DFT results

Task: estimate the HSE06-D3(BJ)//r2SCAN+rVV10 with a ωB97M-V cluster correction result for the etch step (*NH)SiF(CH3)2 + HF(g) → *NH2 + SiF2(CH3)2(g) (HF breaking the last Si-N back bond) on SiO2(101) surface in the α-cristobalite phase with a silanol number of 4.9 OH/nm² (single silanols) (1.63 nm² cell) (remark: r2SCAN+rVV10 missed its lab check on barriers).
Answer: energy barrier from the adsorbed reactants to the transition state 0.62 eV, E(TS) − E(separated reactants) 0.31 eV and ΔE‡_rev (adsorbed products → TS) 1.28 eV

Task: estimate the rev-vdW-DF2//r2SCAN+rVV10 result for the reaction GeH3SiH3(g) → GeH3* + SiH3* (dissociative adsorption) at two bonded surface atoms (bare Ge and bare Ge) on otherwise H-covered Ge(110) (1.36 nm² cell) (remark: r2SCAN+rVV10 missed its lab check on barriers; a lower path may exist).
Answer: activation barrier from the adsorbed state 0.67 eV, apparent activation energy (TS relative to the separated reactants) 0.29 eV and overall barrier height, largest energy difference between any state and a later, higher one 0.67 eV